compound & system & functional & remark & ⁶⁷Zn C_Q [MHz] & asymmetry η$_{Q}$ of the quadrupole coupling tensor \\
\hline
InGaZnO$_{4}$ (amorphous) & Zn atom (bonded to 4 O; 3.95 Å from the defect) at an O vacancy holding one H (charge +1; as H on metal; the missing O was bonded to 1 In, 1 Ga and 1 Zn; nearest metals Zn at 2.0 Å, Ga at 2.0 Å, In at 2.5 Å, Ga at 2.7 Å and Ga at 3.1 Å) & DFT (r2SCAN) & such values missed their lab check; a learned potential made the glass & 28.6 & 0.48 \\